Calculated properties

non-crystalline In–Ga–Zn oxide with [In]:[Ga]:[Zn] = 1:3:6, Zn atom (bonded to 5 O; 3.06 Å from the defect) at interstitial H (charge -1; as H on metal; nearest metals Ga at 1.6 Å, Ga at 2.3 Å, Zn at 2.6 Å, Zn at 3.1 Å and Zn at 3.3 Å) by r2SCAN (remark: such values missed their lab check; a learned potential made the glass; usually not the lowest form at this charge) → ⁶⁷Zn quadrupole coupling constant (C_Q) 20.8 MHz, EFG asymmetry parameter η 0.27
vacant O site in amorphous In–Ga–Zn oxide (In:Ga:Zn = 2:1:2) by HISS (remark: a learned potential made the glass; not checked against measurements) → inter-sample standard deviation of the +2/0 thermodynamic charge transition level, between the lowest-energy sites of each charge state 0.14 eV
the first transition state in the aqueous cleavage of the Ga-As bond of Ga(OH)2(H2O)-AsH2 (a cluster model of GaAs) by OH⁻, 2 further explicit waters, etchant at 1 mol/L, hydrolysis; at this point: Ga-O forms and Ga-As breaks by ωB97M-V/SMD//B3LYP-D4 → Wiberg bond index of the Ga–As bond to the leaving group 0.24, IAO atomic charge at the Ga centre 1.27 e, IAO charge on the leaving As -0.62 e, Wiberg index of the developing Ga···O bond 0.39
W(110) (clean) vs. a-SiO2 (4.1 OH nm⁻²), initial uptake of HfCl4 after the inhibitor trimethoxy(phenyl)silane (100 Pa; a full layer wherever it stays), precursor at 10 Pa by transition-state theory on rev-vdW-DF2//r²SCAN+rVV10 (no better than guessing on published processes) (remark: this method missed its lab check on sticking probabilities; first steps on ideal surfaces, not a film's selectivity; one patch of a glass that a learned potential made; the limits are for a further step that takes 1 s or no time; the slab has a lower form; this approach missed its lab check on selectivity; uptake on W(110) may be too high) → log10 uptake-rate ratio, W(110) over SiO2, at 350 °C (lower bound) -0.1, upper limit of log10(R_W(110)/R_SiO2) for uptake at 350 °C 1.0